First-principles data

Crystal; Space group; System; Theory; Remark; Result
GeLi8O8Si; Amm2; +0.5% uniaxial strain along [010]; DFT-PBE; -; conduction-band effective mass 0.65 m_e
cesium palladium iodide (Cs2PdI6); I4/mmm; -; DFT-r2SCAN; -; calculated minimum direct band gap 0.935 eV
tantalum niobium nitride (TaNbN2); P-6; -2.4% biaxial strain in the (0001) plane; PET-OMat-S (machine-learned potential); -; mean atomic volume 11 Å³/atom
Fe2OPbS2; Pmmn; -; SevenNet-0 (machine-learned potential); doubtful: it relaxed to a cell whose proportions differ from the given one's by over 8%; mean atomic volume 20 Å³/atom